Simulation summary

formula & symmetry & system & theory & remark & result & measured \\
\hline
monoclinic PoTe$_{3}$Se$_{8}$ & C2 & - & PET-MAD-S 1.6+D3(BJ) (machine-learned potential) & - & compression modulus 18 GPa & - \\
LaCuAlSi2 & I-4m2 & - & PBEsol & - & mean atomic volume 17.7 Å³ per atom & - \\
rhombohedral Pb$_{2}$MgSn$_{2}$S$_{5}$ & R$\bar{3}$m & same cell size and shape as Pb$_{2}$CdSn$_{2}$S$_{5}$ & r2SCAN & without LO-TO splitting & highest-frequency Γ mode without LO–TO splitting 273 cm-1 & - \\
LaHfNi & P4/nmm & - & PET-OMat-S (machine-learned potential) & without LO-TO splitting & highest-frequency Γ mode without LO–TO splitting 188 cm-1 & - \\
cubic AgCu$_{7}$ & Fm$\bar{3}$m & - & GFN1-xTB (tight binding) & - & lowest optical phonon frequency at Γ (imaginary shown as negative) 66.47 cm-1 & - \\
tetragonal AlBP$_{2}$ & P$\bar{4}$m2 & ε$_{biax}$ = -1% in the (001) plane & PET-OMAD-S (machine-learned potential) & - & lattice thermal conductivity at 300 K, averaged over x, y and z 98.86 W/m-K; 300 K lattice thermal conductivity (LTC) transverse to the c axis 108.1 W/m-K; c-axis lattice thermal conductivity at 300 K 80.27 W/m-K; mean κ$_{lat}$ of the monoisotopic crystal at T = 300 K 100.2 W/m-K & - \\
tetragonal ScGaAlN$_{3}$ & I4mm & - & MN15-L & - & computed bandgap 1.44 eV & - \\
tetragonal LiAg$_{3}$I$_{4}$ & I$\bar{4}$2m & - & PET-OMAD-S (machine-learned potential) & - & lowest optical phonon frequency at Γ (imaginary shown as negative) 25.77 cm-1 & - \\
kesterite Cu$_{2}$ZnSnSe$_{4}$ & - & - & r2SCAN+SOC & doubtful: the gap is so narrow that the bands may be crossed or inverted & computed bandgap 0.04 eV & band gap = 1.0 eV (kesterite, approximate value) \\
trigonal HfHgSe$_{2}$ & P3m1 & - & HSE06 & - & computed direct gap E$_{g}$,dir 1.064 eV & - \\
YIrRh2C & P4/mmm & - & PBEsol & - & mean atomic volume 14.2 Å³ per atom & - \\
BaIn2Te2Se2 & C2 & - & r2SCAN+SOC & doubtful & average electron effective mass 0.34 m_e & - \\